compound  space group  system  theory  result
In2SbP  I-42d  -  HSE06+D3  computed band gap E$_{g}$ 0.99 eV
MgZn2N2  P-3m1  -  HSE06 hybrid DFT  cell volume per atom 10.9 Å3/atom
K$_{2}$S$_{3}$O$_{10}$  P$\bar{1}$  -  r2SCAN+rVV10  magnetic moment per atom 0.00 μB per atom
ScPd4In3  Im-3m  -  r2SCAN meta-GGA  cell volume per atom 17.5 Å3/atom
RbCdF3  I4/mcm  -  HSE06 hybrid DFT  computed lowest direct bandgap 5.28 eV
SrHg4O5  I4/m  -  r2SCAN meta-GGA  computed band gap E$_{g}$ 0.00 eV
(01$\bar{1}$1)-oriented SnTe$_{2}$ surface  P$\bar{3}$m1  -  rev-vdW-DF2  work function Φ 4.95 eV
Y$_{3}$NiPd  R3  -  r2SCAN meta-GGA  crystallographic density D$_{x}$ 6.09 g/cm^3; energy relative to competing phases 30 meV atom⁻¹; cohesive energy 4.72 eV/atom; DOS at the Fermi level 1.04 per eV per atom
Zn$_{5}$SnS$_{6}$  C2/m  -  r2SCAN+rVV10  magnetic moment per atom 0.00 μB per atom
(001)-oriented YHfAu$_{5}$ surface  P4/nmm  -  the study of adsorption in HSE06+D4 (starting from r2SCAN's structures)  adsorption energy of oxygen from HSE06 with the D4 dispersion correction 2.69 eV
Ra$_{2}$Hf$_{6}$N$_{9}$  P2$_{1}$/c  -  r2SCAN meta-GGA  magnetic moment per atom 0.00 μB per atom
CsLiCu$_{2}$Si$_{4}$O$_{12}$  C2/m  -  r2SCAN+U  crystallographic density D$_{x}$ 3.73 g/cm^3
Mg$_{4}$BeGa$_{6}$Al$_{4}$Te$_{20}$  C2  -  r2SCAN meta-GGA  bulk modulus B 32 GPa
BiScO$_{4}$  P2/c  -  r2SCAN+rVV10  crystallographic density D$_{x}$ 7.03 g/cm^3; energy relative to competing phases 20 meV atom⁻¹; cohesive energy 5.20 eV/atom
TiPt$_{5}$Si  P4/mmm  neutral vacant platinum site  r2SCAN with the RPA's correction  RPA-corrected platinum vacancy formation energy 1.79 eV
TlHfO(AsO$_{4}$)  Pna2$_{1}$  start: r²SCAN  GW (G0W0@r2SCAN)  computed band gap E$_{g}$ 6.09 eV
(010)-oriented Ba$_{2}$IrO$_{4}$ surface  C2/c  -  r2SCAN meta-GGA  work function Φ 2.35 eV
(0001)-oriented Bi$_{7}$Se$_{11}$ surface  P$\bar{3}$m1  -  r2SCAN+rVV10  surface energy per unit area 0.15 J/m²
Mg3ZnO4  I4/mmm  (001) surface  r2SCAN+rVV10  surface energy per unit area 1.20 J/m²
VReSi4  P6422  -  r2SCAN meta-GGA  magnetic moment per atom 0.00 μB per atom
CsLaIr4Ge2Si2  P4/mmm  -  r2SCAN meta-GGA  E$_{surf}$ for the lowest-energy termination of the most easily formed face 0.15 J/m²; work function Φ for the most stable facet and termination 1.92 eV
SbO$_{2}$(OH)·H$_{2}$O  P2$_{1}$  -  r2SCAN+rVV10  crystallographic density D$_{x}$ 4.66 g/cm^3; cohesive energy 3.91 eV/atom
Ba5W4O15  P-3m1  -  r2SCAN meta-GGA  bulk modulus B 139 GPa
BaTi$_{10}$Tc$_{8}$Ge$_{2}$  P4/nmm  -  r2SCAN meta-GGA  E$_{surf}$ for the lowest-energy termination of the most easily formed face 0.20 J/m²; work function Φ for the most stable facet and termination 2.46 eV